* TaH (space group Cccm): DFT (r2SCAN) ΔEf -0.21 eV atom⁻¹
* In(SH)S (space group P3m1, no. 156): DFT (r2SCAN) ΔEf -0.49 eV atom⁻¹
* GeSO4 (space group Pnma, no. 62): hybrid DFT (HSE06) ΔEf -1.28 eV atom⁻¹
* Rb2AlBO4 (space group F-43m, no. 216): DFT (r2SCAN) ΔEf -2.52 eV atom⁻¹
* ScIn2GaBr6 (space group Fm-3m): DFT (r2SCAN) ΔEf -1.12 eV atom⁻¹
* orthorhombic SrHfO3 (space group Pnma, no. 62): DFT (r2SCAN) ΔEf -3.65 eV atom⁻¹; vs expt.: formation enthalpy = -426.26 kcal/mol, or -3.6969 eV/atom (298 K)
* La2BeSi5 (space group Amm2, no. 38): r2SCAN+rVV10 ΔEf -0.40 eV atom⁻¹
* Hf10In3Sb3 (space group P-62m, no. 189): DFT (r2SCAN) ΔEf -0.40 eV atom⁻¹
* Y2PbC (space group P63/mmc, no. 194): r2SCAN+rVV10 ΔEf -0.67 eV atom⁻¹
* tetragonal GeP: DFT (r2SCAN) ΔEf 0.08 eV atom⁻¹; vs expt.: GeP (C2/m): formation enthalpy = -21 kJ/mol (298.15 K)
* α-As2Te3: r2SCAN+rVV10 ΔEf -0.01 eV atom⁻¹; vs expt.: formation enthalpy = -9 kcal/mol, or -0.0781 eV/atom (298 K)
* RbInSn2F6 (space group Fm-3m): r2SCAN+rVV10 ΔEf -2.27 eV atom⁻¹